Computed values

crystal & symmetry & case & functional & remark & theoretical energy gap [eV] & experiment \\
\hline
tetragonal Mo$_3$V$_3$N$_4$ & P4mm, No. 99 & - & DFT-HSE06 & - & 0.0 & - \\
tetragonal Co$_2$RuScC & P4/mmm, No. 123 & +1% biaxial strain in the (001) plane & DFT-r2SCAN & - & 0.0 & - \\
L12 Ru$_3$Nb & - & -2.4% biaxial strain in the (111) plane & r2SCAN+rVV10 & - & 0.0 & unstrained Ru3Nb (phase not stated): band gap 0 eV (a metal, no gap) \\
Au2ZnSiTe4 & I-42m & - & DFT-HSE06 & - & 0.3 & - \\
tetragonal LuSrSb & I4/mmm, No. 139 & - & DFT-HSE06 & - & 0.0 & - \\
α-SnS & - & +3% biaxial strain in the (100) plane, other dimensions held & DFT-HSE06 & doubtful: the result may owe much to the strain of another method's geometry & 1.8 & unstrained SnS (Pnma): band gap 1.1 eV \\
Ba3GaO4F & I4/mcm & - & DFT-HSE06 & - & 5.7 & - \\
cubic AlPdLi$_2$ & F-43m, No. 216 & - & DFT-HSE06 & - & 0.0 & - \\